Calculated properties

BiV11Zr12C4 [R3m] was studied in hybrid DFT (HSE06), where its density of states within about 0.4 eV of the Fermi level equals 0.816 states/eV per atom.

Within DFT (PBEsol), a film with its surfaces parallel to the (110) planes of Al3Sc2La (about 12 Å thick (on the ordered crystal's own axes)) is found to have a work function of 3.48 eV.

The (001) surface plane of BiCuO3 [P2_1/c] (8.4 Å film) was studied in hybrid DFT (HSE06), where its mean distance to the nearest neighbour equals 1.878 Å, its distance between the film's outermost nuclei equals 7.053 Å and its shortest distance between two atoms equals 1.780 Å.

Within mBEEF, the (100) surface plane of CuCsSe [Cmcm] (5.4 Å film) (remark: doubtful: it includes the strain energy of another functional's geometry) is found to have a surface energy of 0.22 J/m².

Within BEEF-vdW, a gold substitutional on silver (AuAg) in Cu7Ag [Cmmm] (1 in 4) (remark: doubtful: it includes the strain energy of another functional's geometry) is found to have a substitution energy of -0.44 eV.

Within SevenNet-0 (machine-learned potential), a lead substitutional on gallium (PbGa) in Ga4Pd4Y3 [C2/m] (1 in 12) is found to have a substitution energy of 0.83 eV.

The (001) surface plane of CuRh6Mg5 [Immm] (19.4 Å film) was studied in hybrid DFT (HSE06), where its density of states within about 0.2 eV of the Fermi level equals 0.518 states/eV per atom.

Within hybrid DFT (HSE06), Sn5InNi10 [Immm] (remark: doubtful: the cell and its end members may not have kept one structure) is found to have an energy of mixing from Ni5In3 and Ni5Sn3 in the Cmmm structure of -2.692 meV/atom.

A gold substitutional on palladium (AuPd) in Pd2Sc2Ge [C2/c] (1 in 12) was studied in DFT (r2SCAN), where its substitution energy equals 0.34 eV.

Within mTASK, the (11-20) surface plane of Mg2STe [R3m] (12.8 Å film) is found to have an electron affinity of 1.38 eV.

A film with its surfaces parallel to the (0001) planes of Ga2Mg (about 10 Å thick) was studied in DFT (PBEsol), where its lattice constant a equals 4.298 Å, its mean distance to the nearest neighbour equals 2.720 Å and its height between the outermost atoms equals 9.874 Å.

Within hybrid DFT (HSE06), neutral antisite thallium on the chromium sublattice (TlCr) in Cr2Tl2BaO8 [R-3m] (26-atom cell, from the pure elements) (remark: doubtful: it includes the strain energy of another functional's geometry) is found to have a defect formation energy of 10.58 eV.

The (100) surface plane of VSiSb [P4/nmm] (5.3 Å film) was studied in DFT (PBEsol) (remark: doubtful), where its density of states within about 0.2 eV of the Fermi level equals 0.803 states/eV per atom.

Zr5P2Se4 [C2/m] was studied in r²SCAN+D3(BJ), where its lattice constant a equals 6.381 Å, its lattice constant b equals 3.684 Å and its lattice constant c equals 19.45 Å.

The (010) surface plane of MoZrSi [Pnma] (5.2 Å film) was studied in r²SCAN+SOC, where its surface energy equals 2.66 J/m².

Ca2LaYAl4Si4 [C2/m] was studied in DFT-LDA (remark: doubtful: it includes the strain energy of another functional's geometry), where its energy of mixing from CaLaAl2Si2 and CaYAl2Si2 in the P-3m1 structure equals 5.640 meV/atom.